- bare amorphous Al₂O₃ substrate, Al atom (bonded to 2 C and Cl, and to O of the surface) of intact adsorbed AlMe2Cl, adsorption density 0.90 nm⁻²: PBEsol ΔSCF on r2SCAN+rVV10 geometries (remark: not checked against measurements; one small patch, and a learned potential made the glass; at best metastable, as a reacted form is lower) Al 2p3/2 binding energy shift relative to Al bonded to 2 C and Cl in gas-phase AlMe2Cl -1.36 eV